{"formula": "HfFePtAl", "sg": "F-43m", "case": "neutral Hf-on-Al antisite, 32-atom cell", "xc": "r2SCAN+rVV10", "density of states within about 0.4 eV of the Fermi level [states/eV per atom]": 0.428, "spin polarisation near the Fermi level [%]": 27.25, "net spin moment of the cell [μB]": 9, "largest spin moment on one atom [μB]": 1.566}
{"formula": "TiPt4Se5Te5", "sg": "P3m1", "case": "P substituting for Te (site 2 of 5), 20% P", "xc": "r2SCAN+D3(BJ)", "density of states within about 0.4 eV of the Fermi level [states/eV per atom]": 0.332, "net spin moment of the cell [μB]": 0.099, "largest spin moment on one atom [μB]": 0.127}
{"formula": "CaAgGe2", "sg": "No. 62", "xc": "r2SCAN+SOC", "density of states within about 0.4 eV of the Fermi level [states/eV per atom]": 0.256}
{"formula": "Ti3TaCu2", "sg": "P4/mmm", "xc": "vdW-DF3-opt2", "density of states within about 0.4 eV of the Fermi level [states/eV per atom]": 1.197}